Calculated properties

1. LaO₆Y₃ [R3], neutral Li at an interstitial site, 30-site supercell: PBEsol net μ_spin per cell 1 μ_B, maximum local spin moment 0.082 μ_B
2. Hf5Fe4Al [P4/mmm], (101) surface, 12.2 Å film: r2SCAN N(E) within ~0.2 eV of E_F 0.581 states/eV per atom, maximum local spin moment 2.974 μ_B
3. CaMg5ZnCu [Imm2]: HSE06 volume per atom 23 Å³/atom
4. CuMg₅Zn₄ [P4/mmm], neutral O at an interstitial site, 40-atom supercell, referenced to the pure elements: MACE-MPA-0 (machine-learned potential) formation energy E_f -3.5 eV